Simulation summary

Calculations on Al2Sc2InYN6 [C2, #5] (-0.8% uniaxial strain along [010]) with PET-OMAD-S (machine-learned potential) yield a V/N of 11 Å3/atom.
Calculations on VNaO2 [C2/m, #12] with DFT (PBEsol) yield a V/N of 10 Å3/atom.